Simulation summary

## Rb₅CuO₂Te in P4/mmm
LAK results
remark: doubtful
orientationally averaged effective hole mass (harmonic average): 2.943 m_0

## YMg₂SbO₆ in R3
PBEsol results
remark: doubtful
orientationally averaged effective hole mass (harmonic average): 3.319 m_0

## GaAl2As2Sb in I-4m2
r2SCAN results
orientationally averaged effective hole mass (harmonic average): 0.196 m_0

## ordered Hg₀.₂₅Mg₀.₇₅O in P4̄m2
r2SCAN+rVV10 results
orientationally averaged effective hole mass (harmonic average): 1.387 m_0

## Cd₂MgSeTe₂ in Imm2
LDA results
orientationally averaged effective hole mass (harmonic average): 0.219 m_0
Hill-averaged shear modulus G_H: 15.09 GPa
Young's modulus (Voigt–Reuss–Hill average): 40.91 GPa
polycrystalline Poisson's ratio ν (Hill average): 0.355
speed of sound (longitudinal, polycrystalline): 3.551 km/s

## Na₂Al₂S₃Te in C2
vdW-DF3-opt2 results
remark: doubtful
orientationally averaged effective hole mass (harmonic average): 1.508 m_0

## BeHg2Se3 in Cmc21
r2SCAN results
orientationally averaged effective hole mass (harmonic average): 0.206 m_0
largest normal-mode wavenumber at the simulation cell's Brillouin-zone center: 471.1 cm-1

## AgCdAlTe₃ in Cm
r2SCAN+rVV10 results
remark: doubtful
orientationally averaged effective hole mass (harmonic average): 0.623 m_0

## Hf4Au4InGa3 in P-43m
PBEsol results
orientationally averaged effective hole mass (harmonic average): 0.522 m_0
Hill-averaged shear modulus G_H: 56.32 GPa
Young's modulus (Voigt–Reuss–Hill average): 148.1 GPa
largest normal-mode wavenumber at the simulation cell's Brillouin-zone center: 194.0 cm-1
HfAuIn–HfAuGa mixing energy (F4̄3m endmembers as reference): 8.944 meV atom⁻¹
polycrystalline Poisson's ratio ν (Hill average): 0.315

## Cs₂ScAlTe₄ in C2
LDA results
orientationally averaged effective hole mass (harmonic average): 0.830 m_0
CsAlTe₂–CsScTe₂ mixing energy (C2/c endmembers as reference): -24.24 meV atom⁻¹

## Ba₂CaBi₂ in P3̄m1
r2SCAN results
orientationally averaged effective hole mass (harmonic average): 0.219 m_0
Hill-averaged shear modulus G_H: 8.11 GPa
Young's modulus (Voigt–Reuss–Hill average): 22.07 GPa
elastic tensor component C11: 38.73 GPa
elastic tensor component C12: 26.82 GPa
elastic tensor component C13: 16.08 GPa

## Li2AcBSeS3 in Cm
r2SCAN results
orientationally averaged effective hole mass (harmonic average): 0.747 m_0
largest normal-mode wavenumber at the simulation cell's Brillouin-zone center: 625.1 cm-1
Li₂AcBS₄–Li₂AcBSe₄ mixing energy (I4̄2m endmembers as reference): 3.175 meV atom⁻¹